DFT results

Crystal & Theory & d_min(adatom–Al) at the lowest-energy adsorption site [Å] & Adatom height at the lowest-energy site, relative to the outermost atom of the clean surface [Å] & Hirshfeld spin moment (absolute value) of the adsorbed atom at its global-minimum adsorption site [μB] \\
\hline
N_1 on Al(100) & r²SCAN+rVV10 & 1.85 & -0.81 & 0.00 \\